First-principles data

| compound | functional | distance to the nearest Mo atom (at its lowest site) [Å] | height above the clean surface's outermost atom (at its lowest site) [Å] | Bader charge (at its lowest site) [e] | magnitude of its Hirshfeld spin moment (at its lowest site) [μB] |
|---|---|---|---|---|---|
| Ag adatom on Mo(110) | r2SCAN+rVV10 | 2.74 | 2.19 | -0.25 | 0.00 |